Computed values

a mean-field microkinetic model on r2SCAN+rVV10//rev-vdW-DF2 (worse than guessing on published processes) gives thermal ALD of Mo on Mo(110) using MoO₂F₂ and (CH₃)₂NNH₂ (doses: 10 Pa for 2 s then 100 Pa for 10 s, with 5 s purges) (remark: this model missed its lab check; saturation is unsure, as dense layers rebuild the surface; no growth of Mo, with solid MoO2 favoured; that may be false, as this functional puts deposition too far uphill) a net Mo growth per cycle (300 °C) of 0.00 atoms/nm² and a net Mo growth per cycle (400 °C) of 0.00 atoms/nm².